Simulation summary

## ordered Mg<sub>0.5</sub>Cd<sub>0.25</sub>Zn<sub>0.25</sub>Se [Amm2]
r2SCAN+D4 results
total (electronic + ionic) dielectric constant: 8.1

## La<sub>2</sub>SeSHF [P-6m2], periodic 2/2 multilayer
DFT (r2SCAN) results
total (electronic + ionic) dielectric constant: 16.7